Relaxed structures from a DFT study of an O vacancy near the interface of SiO2 on Si0.75Ge0.25(110) strained to Si

They can include metastable forms and reference structures, such as a clean host or a free molecule. Learned potentials proposed many of the starting structures, and made any amorphous part.

A periodic cell (Ge24H6O72Si128, charge +1, net moment 1 μB), relaxed in r2SCAN:
230
Lattice="10.8886 0 0 0 11.5491 0 -0.1192 0.8476 31.2664" pbc="T T T"
Si 1.506 0.401 0.636
Si 7.931 2.211 0.628
Si 1.558 4.204 0.552
Si 7.984 6.114 0.629
Si 2.873 6.159 0.673
Si 1.429 7.984 0.696
Si 2.721 9.947 0.71
Si 2.92 2.28 0.751
Si 6.681 4.186 0.83
Si 8.063 10.008 0.833
Si 6.619 0.275 0.873
Si 6.753 8.084 0.857
Si 9.505 2.257 2.437
Si 0.041 4.17 2.443
Si 0.02 0.365 2.509
Si 9.509 6.063 2.458
Ge 0.008 7.999 2.605
Si 9.563 9.985 2.609
Si 4.042 6.114 2.696
Si 3.992 9.953 2.688
Si 5.328 0.308 2.785
Si 4.035 2.242 2.78
Ge 5.398 4.176 2.799
Ge 5.408 8.05 2.782
Si 8.162 2.235 4.444
Si 1.247 0.312 4.539
Si 1.288 4.198 4.483
Si 8.203 6.076 4.479
Si 6.785 0.333 4.602
Ge 2.613 2.242 4.642
Si 6.856 4.167 4.643
Si 2.671 6.084 4.584
Si 1.304 7.98 4.621
Si 6.838 7.985 4.649
Ge 2.645 9.938 4.625
Ge 8.186 9.95 4.579
Si 5.458 0.282 6.544
Si 10.848 0.272 6.493
Ge 9.464 2.196 6.458
Ge -0.024 4.175 6.48
Si 5.47 4.168 6.538
Si 4.083 6.066 6.483
Si 9.495 6.11 6.452
Si 5.436 7.994 6.534
Si 10.855 8.004 6.544
Si 4.085 9.922 6.542
Ge 4.08 2.232 6.58
Si 9.511 9.918 6.557
Ge 1.343 0.278 8.447
Si 8.121 2.2 8.443
Ge 2.708 6.059 8.445
Ge 8.12 6.071 8.406
Si 6.788 0.276 8.473
Si 2.698 2.229 8.514
Si 1.331 4.114 8.46
Si 6.772 4.112 8.473
Si 1.333 8.004 8.46
Si 6.748 8.015 8.478
Si 2.731 9.883 8.472
Si 8.142 9.909 8.47
Si 4.007 2.196 10.447
Si 9.485 2.182 10.365
Si -0.015 4.079 10.389
Ge 5.402 4.121 10.428
Si 4.065 6.079 10.398
Ge 9.541 6.054 10.382
Si 0.012 8.012 10.412
Si 5.418 7.979 10.41
Si 4.027 9.857 10.435
Si 9.513 9.896 10.382
Si -0.038 11.817 10.408
Ge 5.395 11.807 10.422
Si 8.108 2.175 12.278
Si 1.316 4.079 12.331
Ge 2.672 6.041 12.328
Si 6.735 7.968 12.345
Ge 8.151 9.875 12.343
Si 1.341 11.792 12.325
Si 2.679 2.169 12.38
Si 6.764 4.072 12.377
Ge 8.12 6.025 12.359
Si 1.306 7.997 12.382
Si 2.7 9.883 12.385
Si 6.765 11.81 12.376
Ge 9.484 2.199 14.207
Si 4.051 2.134 14.298
Si 5.421 4.035 14.305
Si 0.004 4.106 14.278
Ge 4.101 6.028 14.302
Si 9.516 6.012 14.287
Si -0.05 7.929 14.314
Si 5.422 8 14.286
Si 9.489 9.835 14.321
Ge -0.023 11.777 14.286
Si 5.415 11.789 14.304
Si 4.02 9.886 14.355
Si 1.451 4.035 16.143
Si 6.736 4.048 16.246
Si 2.736 5.965 16.24
Ge 8.089 6.001 16.201
Si 6.715 7.98 16.23
Si 8.095 9.867 16.21
Si 6.767 11.783 16.237
Si 2.779 2.1 16.268
Ge 8.204 2.16 16.252
Ge 1.3 7.883 16.301
Si 2.591 9.89 16.272
Si 1.282 11.831 16.28
Si 5.048 7.991 17.845
Si 0.217 4.134 18.091
Si 9.521 5.864 18.077
Si 9.453 9.855 18.104
Si 4.145 2.098 18.232
Si 9.664 2.272 18.173
Si 5.44 4.055 18.213
Si 4.053 5.949 18.168
Si 10.708 7.883 18.211
Si 3.837 9.95 18.225
Si 5.412 11.647 18.15
Si -0.067 11.755 18.235
H 3.225 2.089 19.411
O 8.602 2.669 19.386
O 8.628 5.427 19.416
O 1.115 4.306 19.496
O 3.15 6.015 19.547
O 8.597 9.879 19.543
O 6.316 11.172 19.493
O 6.373 4.074 19.59
O 0.823 11.545 19.613
O 3.079 10.19 19.695
Si 7.948 4.048 19.934
O 6.407 8.316 19.857
Si 7.089 9.882 20.05
Si 1.977 5.335 20.414
Si 0.291 7.87 20.501
Si 1.748 10.598 20.542
O 1.055 6.52 21.015
O 1.04 9.222 21.013
H 9.851 7.857 21.149
O 8.185 3.985 21.519
Si 6.226 8.175 21.493
O 2.638 4.565 21.673
O 6.905 9.677 21.67
O 1.983 11.422 21.919
O 4.7 8.126 22.031
O 7.037 7.031 22.316
O 2.954 2.139 22.599
O 4.987 3.818 22.741
Si 3.352 3.685 22.79
Si 8.735 4.432 22.937
O 9.265 5.97 23.016
Si 2.043 0.927 23.133
O 9.939 3.5 23.432
Si 8.198 7.092 23.47
Si 4.492 8.276 23.634
O 8.568 8.681 23.614
O 0.61 1.477 23.688
O 7.18 11.007 23.785
O 6.381 1.908 23.913
Si 6.029 3.507 23.936
O 7.429 4.284 23.901
O 3.34 9.313 24.017
O 5.931 8.781 24.225
O 2.906 4.102 24.304
O 4.08 6.843 24.277
Si 7.366 9.502 24.326
Si 7.447 0.869 24.413
O 8.97 1.24 24.392
Si 10.272 2.236 24.369
O 2.728 11.785 24.433
H 0.514 9.128 24.637
O 0.85 10.018 24.762
O 7.842 6.762 25.03
Si 2.432 10.284 24.95
O 5.32 3.762 25.355
Si 3.751 3.985 25.688
Si 3.494 6.837 25.797
O 1.926 7.25 25.826
O 10.379 2.69 25.917
O 7.74 9.728 25.915
H 7.047 12.128 26.015
O 10.243 7.257 26.15
Si 8.806 6.503 26.312
O 9.135 4.928 26.388
O 3.211 2.75 26.55
O 3.649 5.389 26.479
O 2.867 10.129 26.513
O 4.367 7.955 26.566
Si 0.76 7.145 26.948
O 5.362 10.408 26.91
Si 6.906 10.704 26.864
Si 9.553 3.517 27.048
Si 4.106 9.403 27.235
O 8.183 2.825 27.601
O 8.086 7.092 27.622
O 1.366 1.37 27.824
O 0.918 5.782 27.776
Si 2.638 2.339 27.994
O 0.958 8.338 28
O 7.509 11.05 28.275
O 10.471 3.691 28.358
O 9.865 12.134 28.537
O 9.625 9.528 28.715
O 2.187 3.694 28.763
Si 0.837 4.581 28.848
O 4.017 9.113 28.809
O 3.738 1.521 28.853
O 7.351 4.978 28.864
O 5.941 2.833 29.006
Si 7.455 3.38 28.963
Si 7.397 6.575 28.991
Si 0.531 12.2 28.998
O 5.901 7.2 29.061
Si 0.29 9.257 29.128
Si 8.921 10.939 29.078
O 1.068 10.678 29.155
Si 4.806 8.114 29.839
Si 4.822 2.099 29.911
O 8.293 2.952 30.288
O 8.307 6.996 30.271
O 0.634 1.402 30.42
O 0.621 5.078 30.361
O 3.741 7.17 30.6
O 0.369 8.626 30.603
O 8.732 11.043 30.65
O 5.546 0.943 30.772
O 5.604 9.09 30.835
H 3.535 10.781 30.825
O 4.037 3.106 30.901
H 5.601 5.101 30.964

A periodic cell (Ge24H6O72Si128, charge +1, net moment 1 μB), relaxed in r2SCAN:
230
Lattice="10.8886 0 0 0 11.5491 0 -0.1192 0.8476 31.2664" pbc="T T T"
Si 1.51 4.106 0.544
Si 1.49 0.327 0.613
Si 7.931 2.159 0.631
Si 7.965 6.074 0.634
Si 2.861 6.046 0.679
Si 1.459 7.906 0.661
Si 2.723 9.886 0.699
Si 2.898 2.207 0.764
Si 6.68 4.133 0.836
Si 6.716 8.036 0.839
Si 8.075 9.937 0.809
Si 6.632 0.214 0.856
Si 9.497 2.204 2.449
Si 0.006 0.307 2.501
Si 0.021 4.122 2.452
Si 9.498 6.025 2.462
Ge 0.015 7.952 2.576
Si 9.544 9.927 2.618
Si 4.031 6.052 2.709
Si 3.989 9.908 2.686
Si 5.344 0.252 2.78
Si 4.041 2.184 2.782
Ge 5.399 4.123 2.807
Ge 5.395 7.998 2.787
Si 1.24 0.273 4.535
Si 8.161 2.196 4.457
Si 1.287 4.161 4.485
Si 8.2 6.044 4.487
Si 6.786 0.293 4.61
Ge 2.612 2.201 4.641
Si 2.669 6.048 4.598
Si 1.302 7.945 4.608
Ge 2.644 9.903 4.627
Ge 8.184 9.907 4.593
Si 6.857 4.13 4.652
Si 6.827 7.948 4.661
Si 10.85 0.247 6.499
Ge 9.469 2.173 6.469
Si 5.471 4.145 6.548
Ge -0.019 4.152 6.488
Si 4.084 6.044 6.497
Si 9.498 6.088 6.457
Si 10.862 7.981 6.542
Si 4.084 9.901 6.549
Si 5.458 0.261 6.55
Ge 4.077 2.21 6.583
Si 5.435 7.973 6.558
Si 9.513 9.892 6.567
Ge 8.124 6.063 8.413
Ge 1.348 0.27 8.457
Si 6.795 0.269 8.476
Si 2.703 2.223 8.524
Si 8.128 2.193 8.456
Si 1.337 4.109 8.472
Si 6.777 4.103 8.484
Ge 2.718 6.051 8.464
Si 1.341 7.996 8.464
Si 6.752 8.007 8.51
Si 2.739 9.877 8.484
Si 8.147 9.9 8.481
Si 9.494 2.192 10.379
Si -0.007 4.089 10.403
Ge 5.416 4.125 10.448
Si 4.08 6.086 10.42
Ge 9.545 6.062 10.387
Si 0.02 8.017 10.416
Si 4.04 9.867 10.449
Si 9.523 9.902 10.39
Si -0.03 11.825 10.422
Ge 5.41 11.82 10.43
Si 4.014 2.204 10.459
Si 5.431 7.988 10.461
Si 8.14 2.203 12.307
Si 1.325 4.104 12.348
Ge 2.684 6.063 12.346
Si 1.348 11.814 12.344
Si 2.687 2.191 12.394
Si 6.779 4.093 12.402
Ge 8.135 6.045 12.372
Si 1.315 8.017 12.388
Si 6.755 7.994 12.411
Si 2.707 9.904 12.391
Ge 8.168 9.901 12.354
Si 6.787 11.84 12.381
Ge 9.525 2.242 14.241
Si 4.06 2.171 14.311
Si 5.438 4.067 14.334
Si 0.04 4.164 14.311
Ge 4.117 6.059 14.323
Si 9.527 6.054 14.297
Si -0.03 7.962 14.325
Si 9.505 9.866 14.329
Ge 0.006 11.803 14.323
Si 5.428 11.83 14.3
Si 5.422 8.036 14.359
Si 4.033 9.929 14.356
Si 1.502 4.114 16.186
Ge 8.096 6.048 16.209
Si 8.1 9.912 16.207
Si 6.779 11.837 16.224
Si 2.795 2.156 16.286
Ge 8.217 2.209 16.269
Si 6.743 4.097 16.283
Si 2.808 6.05 16.299
Ge 1.319 7.928 16.315
Si 6.711 8.024 16.339
Si 2.62 9.926 16.277
Si 1.31 11.871 16.326
Si 0.219 4.182 18.095
Si 9.535 5.92 18.069
Si 9.475 9.887 18.077
Si 5.4 11.746 18.117
Si 9.672 2.318 18.186
Si 10.739 7.927 18.227
Si 3.86 10.015 18.248
Si 4.139 2.18 18.254
Si 5.476 4.111 18.28
Si 4.104 6.02 18.295
Si 5.246 8.08 18.255
Si -0.063 11.798 18.272
H 3.227 2.133 19.436
O 8.627 2.736 19.396
O 8.604 5.506 19.38
O 1.09 4.354 19.503
O 8.544 9.831 19.477
O 6.33 11.304 19.462
O 3.142 6.027 19.624
O 6.405 4.107 19.651
O 3.088 10.284 19.692
O 0.812 11.589 19.651
O 6.217 8.418 19.778
Si 7.992 4.117 19.967
Si 7.072 10.014 20.011
Si 1.933 5.355 20.465
Si 0.297 7.934 20.53
Si 1.767 10.664 20.579
O 1.018 6.561 21.029
O 1.089 9.265 21.016
H 9.848 7.967 21.151
O 8.326 4.098 21.52
Si 6.136 8.265 21.525
O 6.868 9.73 21.583
O 2.52 4.537 21.71
O 2.024 11.486 21.934
O 4.613 8.236 22.013
O 6.988 7.148 22.303
O 3.131 2.132 22.612
O 4.967 4.041 22.638
Si 3.374 3.721 22.787
Si 7.678 0.89 23.029
Si 8.773 4.591 22.973
O 9.215 6.161 23.013
Si 2.119 0.996 23.158
O 6.534 2.024 23.152
O 10.028 3.741 23.488
Si 8.125 7.24 23.524
O 0.728 1.683 23.619
Si 6.085 3.474 23.684
Si 4.418 8.348 23.651
O 8.429 8.829 23.686
O 9.045 1.315 23.775
O 7.411 4.389 23.844
O 7.084 11.172 23.82
O 3.197 9.305 24.003
Si 10.249 2.298 24.197
O 4.103 6.869 24.229
O 5.841 8.924 24.184
O 2.933 4.078 24.312
Si 7.255 9.708 24.427
O 2.701 11.791 24.47
O 0.771 10.114 24.816
H 0.329 9.273 24.95
Si 2.365 10.295 24.996
O 5.356 3.388 25.131
O 7.817 6.812 25.065
Si 3.879 3.846 25.62
O 10.16 2.525 25.804
Si 3.585 6.734 25.774
O 1.989 7.016 25.848
O 7.567 9.881 25.998
O 10.279 7.167 26.124
O 9.097 4.872 26.341
Si 8.814 6.461 26.305
O 3.95 5.282 26.374
O 2.826 10.04 26.529
H 6.73 12.257 26.468
O 3.258 2.701 26.55
O 4.373 7.903 26.552
Si 0.793 7.041 26.938
Si 9.479 3.427 26.97
Si 6.766 10.898 27.003
O 5.276 10.337 27.168
Si 4.058 9.312 27.293
O 8.133 2.792 27.617
O 8.137 7.033 27.645
O 1.368 1.308 27.797
O 0.887 5.737 27.857
O 0.993 8.297 27.917
Si 2.643 2.278 27.973
O 10.477 3.579 28.236
O 7.461 10.875 28.46
O 9.854 12.031 28.542
O 2.173 3.624 28.748
O 9.667 9.43 28.718
Si 0.795 4.466 28.833
O 3.857 8.899 28.844
O 3.731 1.472 28.862
O 7.364 4.945 28.912
Si 7.448 3.346 28.982
Si 7.415 6.543 29
Si 0.526 12.127 28.965
O 5.928 2.822 29.06
O 5.912 7.149 29.072
Si 0.338 9.185 29.08
O 1.098 10.617 29.135
Si 8.922 10.819 29.1
Si 4.766 7.997 29.849
Si 4.804 2.056 29.922
O 8.303 2.91 30.302
O 8.311 6.971 30.293
O 0.646 1.338 30.392
O 0.549 4.9 30.371
O 0.457 8.521 30.545
O 3.777 6.993 30.649
O 8.863 10.92 30.705
O 5.524 0.898 30.788
H 3.551 10.744 30.828
O 4.01 3.053 30.919
O 5.522 9.008 30.855
H 5.587 5.034 30.985

A periodic cell (Ge24H6O72Si128, charge +2), relaxed in r2SCAN:
230
Lattice="10.8886 0 0 0 11.5491 0 -0.1192 0.8476 31.2664" pbc="T T T"
Si 1.505 0.398 0.637
Si 7.931 2.213 0.631
Si 1.551 4.205 0.553
Si 7.987 6.117 0.615
Si 2.872 6.156 0.671
Si 1.431 7.982 0.694
Si 2.722 9.946 0.711
Si 2.913 2.282 0.755
Si 6.684 4.19 0.828
Si 8.055 10.008 0.83
Si 6.618 0.28 0.881
Si 6.75 8.082 0.854
Si 9.508 2.261 2.441
Si 0.04 4.176 2.449
Si 0.021 0.367 2.514
Si 9.508 6.069 2.455
Ge 0.01 8.002 2.605
Si 9.564 9.987 2.604
Si 4.043 6.115 2.697
Si 3.995 9.954 2.69
Si 5.327 0.312 2.793
Si 4.036 2.247 2.783
Ge 5.402 4.179 2.8
Ge 5.41 8.049 2.788
Si 8.167 2.24 4.449
Si 1.252 0.315 4.544
Si 1.291 4.205 4.489
Si 8.207 6.082 4.481
Si 6.79 0.338 4.607
Ge 2.615 2.248 4.646
Si 6.861 4.172 4.646
Si 2.676 6.09 4.588
Si 1.308 7.984 4.622
Ge 2.65 9.941 4.63
Ge 8.19 9.954 4.578
Si 6.841 7.99 4.659
Si 5.463 0.289 6.55
Si 10.854 0.278 6.5
Ge 9.473 2.203 6.463
Ge -0.017 4.183 6.489
Si 5.476 4.174 6.543
Si 4.091 6.073 6.487
Si 9.501 6.117 6.457
Si 10.862 8.01 6.548
Si 4.092 9.928 6.549
Ge 4.085 2.239 6.583
Si 5.442 8.001 6.552
Si 9.517 9.923 6.558
Si 8.131 2.209 8.449
Ge 8.127 6.079 8.413
Ge 1.353 0.286 8.454
Si 6.798 0.286 8.476
Si 2.706 2.239 8.52
Si 1.341 4.125 8.47
Si 6.781 4.12 8.478
Ge 2.72 6.068 8.452
Si 1.344 8.013 8.465
Si 6.757 8.023 8.504
Si 2.742 9.892 8.481
Si 8.149 9.917 8.473
Si 9.497 2.195 10.372
Si -0.006 4.092 10.401
Ge 5.416 4.129 10.438
Si 4.081 6.089 10.407
Ge 9.549 6.065 10.389
Si 0.021 8.021 10.414
Si 4.043 9.87 10.445
Si 9.524 9.906 10.382
Si -0.028 11.828 10.416
Ge 5.41 11.823 10.428
Si 4.016 2.208 10.454
Si 5.431 7.991 10.451
Si 8.138 2.193 12.296
Si 1.325 4.094 12.347
Ge 2.681 6.054 12.33
Ge 8.166 9.893 12.344
Si 1.35 11.804 12.336
Si 2.687 2.182 12.388
Si 6.779 4.083 12.389
Ge 8.135 6.035 12.374
Si 1.315 8.008 12.385
Si 6.756 7.983 12.398
Si 2.708 9.895 12.387
Si 6.786 11.831 12.381
Ge 9.523 2.22 14.227
Si 4.058 2.148 14.306
Si 5.434 4.045 14.316
Si 0.037 4.14 14.311
Ge 4.114 6.036 14.302
Si 9.525 6.03 14.305
Si -0.037 7.942 14.318
Si 5.421 8.011 14.341
Si 9.502 9.847 14.317
Ge 0.002 11.782 14.31
Si 5.429 11.808 14.304
Si 4.034 9.906 14.352
Si 1.491 4.077 16.191
Ge 8.1 6.008 16.228
Si 8.1 9.881 16.198
Si 6.779 11.805 16.234
Si 2.788 2.12 16.277
Ge 8.218 2.179 16.255
Si 6.74 4.062 16.262
Si 2.791 6.016 16.266
Ge 1.31 7.895 16.306
Si 6.719 7.99 16.313
Si 2.614 9.893 16.268
Si 1.304 11.837 16.313
Si 0.231 4.132 18.121
Si 9.531 5.857 18.103
Si 9.47 9.837 18.07
Si 5.397 11.7 18.129
Si 4.129 2.134 18.245
Si 9.672 2.271 18.173
Si 5.453 4.069 18.239
Si 4.09 5.982 18.243
Si 10.729 7.875 18.222
Si 5.231 8.033 18.194
Si 3.851 9.972 18.239
Si -0.069 11.75 18.256
H 3.222 2.102 19.433
O 8.603 2.665 19.376
O 8.625 5.427 19.438
O 1.115 4.297 19.532
O 8.535 9.781 19.474
O 6.306 11.231 19.492
O 6.378 4.072 19.616
O 3.135 6.023 19.58
O 0.803 11.541 19.642
O 6.219 8.326 19.734
O 3.077 10.219 19.693
Si 7.957 4.035 19.949
Si 7.057 9.929 19.994
Si 1.965 5.332 20.452
Si 0.294 7.876 20.516
Si 1.748 10.605 20.561
O 1.035 6.518 21.036
O 1.065 9.215 21.022
H 9.848 7.886 21.149
O 8.195 3.934 21.527
Si 6.151 8.125 21.453
O 6.862 9.598 21.567
O 2.635 4.575 21.705
O 1.993 11.422 21.93
O 4.638 8.087 21.989
O 7.017 7 22.22
O 2.949 2.138 22.601
O 4.982 3.816 22.747
Si 3.349 3.68 22.813
Si 8.733 4.406 22.942
O 9.239 5.954 22.964
Si 2.042 0.928 23.146
Si 8.172 7.071 23.417
O 9.942 3.495 23.452
O 8.526 8.662 23.532
Si 4.449 8.255 23.612
O 0.606 1.468 23.692
O 7.173 10.981 23.717
O 6.383 1.888 23.879
Si 6.026 3.485 23.937
O 7.421 4.275 23.897
O 3.322 9.313 23.99
O 5.915 8.754 24.136
O 2.906 4.086 24.325
O 4.05 6.826 24.257
Si 7.346 9.481 24.282
Si 7.442 0.838 24.377
O 8.965 1.211 24.359
Si 10.262 2.215 24.377
O 2.727 11.78 24.44
H 0.494 9.124 24.696
O 0.839 10.019 24.744
Si 2.419 10.277 24.946
O 7.836 6.759 24.985
O 5.322 3.725 25.359
Si 3.757 3.965 25.706
Si 3.485 6.821 25.792
O 1.919 7.232 25.825
O 10.351 2.658 25.925
O 7.717 9.698 25.865
H 7.043 12.095 25.964
O 10.233 7.24 26.13
Si 8.792 6.488 26.283
O 9.116 4.912 26.357
O 3.667 5.38 26.479
O 4.371 7.948 26.532
O 2.857 10.105 26.502
O 3.213 2.738 26.569
Si 6.899 10.674 26.835
Si 0.746 7.131 26.944
O 5.355 10.391 26.877
Si 9.531 3.508 27.046
Si 4.102 9.386 27.222
O 8.164 2.819 27.601
O 8.064 7.079 27.589
O 1.357 1.364 27.829
O 0.906 5.774 27.775
Si 2.627 2.331 28.012
O 0.939 8.333 27.986
O 7.513 11.03 28.234
O 10.45 3.695 28.352
O 9.857 12.126 28.534
O 9.617 9.517 28.716
O 2.169 3.688 28.77
O 4.017 9.098 28.793
O 3.724 1.515 28.874
Si 0.82 4.576 28.853
O 7.348 4.976 28.857
O 5.928 2.835 29.01
Si 7.442 3.378 28.966
Si 7.393 6.573 28.975
O 5.898 7.2 29.049
Si 0.522 12.191 29.001
Si 0.282 9.248 29.126
Si 8.912 10.929 29.067
O 1.06 10.669 29.15
Si 4.804 8.107 29.835
Si 4.814 2.1 29.923
O 8.284 2.951 30.288
O 8.304 7.001 30.252
O 0.624 1.391 30.424
O 0.606 5.074 30.365
O 3.739 7.164 30.596
O 0.37 8.618 30.6
O 8.699 11.041 30.635
O 5.544 0.948 30.783
O 5.597 9.085 30.833
H 3.538 10.781 30.828
O 4.033 3.113 30.909
H 5.599 5.102 30.966

A periodic cell (Ge24H6O72Si128, charge +2), relaxed in r2SCAN:
230
Lattice="10.8886 0 0 0 11.5491 0 -0.1192 0.8476 31.2664" pbc="T T T"
Si 1.461 4.065 0.467
Si 1.488 0.314 0.571
Si 7.934 2.157 0.603
Si 2.841 6.005 0.625
Si 7.963 6.084 0.604
Si 1.453 7.889 0.604
Si 2.887 2.197 0.74
Si 2.722 9.869 0.669
Si 6.619 0.222 0.832
Si 6.68 4.139 0.806
Si 6.7 8.046 0.807
Si 8.074 9.944 0.769
Si 9.483 2.21 2.434
Si 0.011 4.121 2.415
Si 9.484 6.036 2.445
Si 0.001 0.302 2.473
Ge 0.015 7.953 2.541
Si 9.527 9.933 2.598
Si 4.002 6.051 2.676
Si 3.97 9.915 2.668
Si 5.338 0.25 2.768
Si 4.029 2.197 2.763
Ge 5.402 4.125 2.782
Ge 5.385 7.991 2.766
Si 8.151 2.202 4.442
Si 1.224 0.291 4.516
Si 1.269 4.181 4.456
Si 8.194 6.054 4.473
Si 6.767 0.309 4.607
Ge 2.608 2.208 4.631
Si 6.839 4.152 4.646
Si 2.663 6.057 4.581
Si 1.283 7.965 4.59
Ge 2.642 9.908 4.623
Ge 8.178 9.911 4.585
Si 6.802 7.965 4.656
Si 10.845 0.259 6.494
Ge 9.449 2.202 6.465
Ge -0.025 4.165 6.473
Si 5.459 4.165 6.547
Si 4.061 6.075 6.498
Si 9.481 6.12 6.453
Si 10.858 7.997 6.542
Si 5.451 0.276 6.559
Ge 4.058 2.238 6.584
Si 5.426 7.99 6.566
Si 4.064 9.931 6.561
Si 9.492 9.919 6.577
Ge 8.122 6.088 8.418
Ge 1.32 0.311 8.47
Si 6.774 0.307 8.499
Si 2.695 2.247 8.532
Si 8.122 2.217 8.466
Si 1.316 4.15 8.475
Si 6.759 4.144 8.489
Ge 2.708 6.08 8.473
Si 1.315 8.04 8.487
Si 6.734 8.049 8.527
Si 2.727 9.905 8.505
Si 8.142 9.927 8.511
Si 9.471 2.239 10.402
Si -0.018 4.124 10.414
Si 4.057 6.14 10.442
Ge 9.526 6.115 10.408
Si 9.491 9.953 10.449
Ge 5.403 0.303 10.469
Si 10.846 0.309 10.452
Si 3.995 2.253 10.478
Ge 5.411 4.163 10.464
Si 5.424 8.027 10.488
Si 0.008 8.06 10.453
Si 4.014 9.919 10.484
Si 8.124 2.244 12.339
Si 6.756 0.351 12.444
Si 2.673 2.235 12.416
Si 1.306 4.163 12.363
Si 6.764 4.161 12.43
Ge 2.671 6.117 12.375
Ge 8.129 6.106 12.395
Si 1.29 8.084 12.441
Si 2.701 9.951 12.445
Ge 8.154 9.953 12.44
Si 1.325 11.866 12.381
Si 6.729 8.057 12.455
Si 4.043 2.241 14.332
Ge 9.504 2.288 14.276
Si 0.001 4.214 14.313
Si 9.516 6.137 14.328
Si 5.412 4.136 14.354
Ge 4.079 6.143 14.369
Si -0.037 8.05 14.399
Si 5.425 8.095 14.42
Si 4.019 9.986 14.422
Ge 0.008 11.84 14.381
Si 5.412 11.885 14.382
Si 9.461 9.942 14.457
Si 1.44 4.178 16.177
Ge 8.064 6.123 16.208
Si 2.77 2.242 16.292
Ge 8.196 2.262 16.299
Si 6.722 4.165 16.291
Si 2.703 6.117 16.303
Si 6.735 11.91 16.334
Ge 1.27 8.068 16.435
Si 6.685 8.096 16.42
Si 2.721 9.994 16.421
Si 8.07 9.991 16.375
Si 1.357 11.922 16.357
Si 0.175 4.285 18.098
Si 9.495 6.029 18.074
Si 9.668 2.405 18.206
Si 4.017 6.07 18.241
Si 4.083 2.255 18.257
Si 5.416 4.176 18.262
Si 10.603 8.074 18.325
Si 9.377 10.12 18.329
Si -0.005 11.899 18.296
Si 5.466 11.899 18.33
Si 5.295 8.011 18.398
Si 4.027 10.049 18.432
O 8.556 5.558 19.342
H 3.14 2.262 19.415
O 8.604 2.795 19.404
O 1.033 4.428 19.505
O 6.362 4.154 19.613
O 3.081 6.078 19.587
O 0.899 11.672 19.65
O 6.43 11.906 19.668
O 6.132 7.75 19.805
O 3.125 10.298 19.79
O 8.607 10.441 19.76
Si 7.942 4.183 19.947
Si 1.904 5.411 20.468
Si 0.255 7.985 20.598
Si 1.782 10.705 20.617
Si 7.412 11.084 20.688
O 1.048 9.328 21.027
O 1.001 6.613 21.059
H 9.821 8.018 21.248
Si 6.121 8.262 21.342
O 6.654 9.789 21.324
O 8.277 4.195 21.49
O 2.514 4.557 21.675
O 4.631 8.277 21.989
O 2.003 11.501 21.982
O 6.994 7.271 22.298
O 4.981 4.027 22.544
O 3.132 2.144 22.59
Si 7.676 0.795 22.736
Si 3.388 3.735 22.733
O 6.61 2.015 22.846
Si 8.75 4.633 22.952
O 9.186 6.198 23.03
Si 2.13 1.023 23.185
O 9.124 1.303 23.26
O 10.022 3.767 23.41
Si 6.112 3.391 23.536
Si 8.099 7.311 23.501
Si 4.45 8.391 23.601
O 0.751 1.722 23.654
O 8.431 8.898 23.69
O 7.405 4.331 23.823
O 7.146 11.24 23.784
Si 10.179 2.271 24.019
O 3.186 9.303 23.976
O 4.155 6.906 24.2
O 5.817 9.025 24.222
O 2.974 4.101 24.264
Si 7.247 9.776 24.414
O 2.73 11.814 24.489
H 0.351 9.293 24.827
O 0.787 10.147 24.832
O 5.365 3.209 24.976
O 7.802 6.858 25.048
Si 2.39 10.301 24.976
Si 3.955 3.799 25.529
O 9.893 2.412 25.627
Si 3.657 6.694 25.733
O 2.046 6.91 25.86
O 7.565 9.973 25.986
O 10.305 7.113 26.067
Si 8.819 6.451 26.247
O 9.054 4.849 26.271
O 4.107 5.234 26.279
H 6.593 0.742 26.5
O 3.305 2.695 26.499
O 2.861 10.022 26.508
O 4.396 7.854 26.573
Si 9.412 3.377 26.842
Si 0.811 7.006 26.895
Si 6.733 10.929 27.012
Si 4.062 9.268 27.284
O 5.295 10.276 27.26
O 8.1 2.788 27.6
O 8.181 7.016 27.621
O 1.408 1.28 27.739
O 0.981 8.296 27.845
Si 2.67 2.273 27.904
O 0.841 5.753 27.893
O 10.506 3.507 28.046
O 7.472 10.942 28.456
O 9.883 12.041 28.515
O 2.167 3.609 28.682
Si 0.76 4.406 28.748
O 9.663 9.442 28.702
O 3.746 1.484 28.829
O 3.816 8.845 28.839
O 7.404 4.953 28.942
Si 0.561 12.114 28.908
Si 7.461 3.354 28.969
Si 7.446 6.553 28.97
Si 0.341 9.175 29.017
O 5.937 2.853 29.087
O 5.937 7.146 29.064
O 1.112 10.601 29.105
Si 8.936 10.843 29.07
Si 4.761 7.968 29.819
Si 4.799 2.067 29.899
O 0.685 1.329 30.343
O 8.324 2.904 30.289
O 0.487 4.768 30.317
O 8.324 7.003 30.279
O 0.469 8.5 30.488
O 3.797 6.945 30.64
O 8.879 10.944 30.687
O 5.5 0.905 30.782
O 5.491 8.99 30.845
H 3.566 10.748 30.813
O 3.997 3.057 30.905
H 5.574 5.022 30.969
